| compound | system | functional | remark | indium-115 isotropic HFC constant [MHz] | axial hyperfine parameter b for indium-115 (with A∥ = a + 2b) [MHz] |
|---|---|---|---|---|---|
| cubic indium oxide | N at the O position neighboring N at the O position, charge +1, spin 1/2, about C2 symmetry, nucleus: In with 5 O at 2.17 to 2.20 Å and 1 N at 2.28 Å, 2.28 Å from the atom with the most spin, mean of 2 alike | DD-PBE0 on HSE06 geometries | rough, as it's sensitive to the k-mesh; the isotropic part lacks core polarization | -32.9 | 4.82 |